Computed values

Formula  Space group  Case  Method  Work function [eV]
AlAuNiZr  -  (10-10)-oriented slab, thickness: approx. 11 Å  r2SCAN  3.80
Hf2TiC2  C2/m  (001) surface, 5.9 Å film  PBEsol  2.92
La6RhCo2  P-31m  (11-20) surface, 3.5 Å film  r2SCAN  2.78
(11-20)-oriented C2SbSnZr4 surface  P-6m2, no. 187  slab thickness = 8.4 Å  LDA  3.92